First-principles data

DFT (r2SCAN) run on TiMnCu₄Zn₂ in P4/mmm, no. 123 finished: D(E_F) = 0.49 per eV per atom
DFT (r2SCAN) run on Sc₂TiSnN in P4/mmm, no. 123 finished: D(E_F) = 0.44 per eV per atom
DFT (r2SCAN) run on MnGeO in Pmn2₁, no. 31 finished: D(E_F) = 0.19 per eV per atom
DFT (r2SCAN) run on Mg3Ag2Ga in P4/mmm finished: D(E_F) = 0.27 per eV per atom